YScSe3 (C2) | r2SCAN+rVV10 | gap slope with pressure -74.4 meV/GPa | computed gap slope with log volume 3.77 eV | computed least direct gap slope with log volume 1.35 eV | hydrostatic bulk modulus 50.6 GPa
GdY₃O₆ (C2) | DFT (r2SCAN) | gap slope with pressure 17.6 meV/GPa | computed gap slope with log volume -2.58 eV | computed least direct gap slope with log volume -2.77 eV | log moment slope with log volume 0.02 | hydrostatic bulk modulus 147 GPa
C12H14CoN4O6 (P-1) | r2SCAN+rVV10 | gap slope with pressure -61.6 meV/GPa | computed gap slope with log volume 0.89 eV | computed least direct gap slope with log volume 0.89 eV | log moment slope with log volume -0.03 | hydrostatic bulk modulus 14.4 GPa
Na₃La₉O₃(BO₃)₈ (P6̄2m) | DFT (r2SCAN) | gap slope with pressure 37.7 meV/GPa | computed gap slope with log volume -4.37 eV | computed least direct gap slope with log volume -4.37 eV | hydrostatic bulk modulus 116 GPa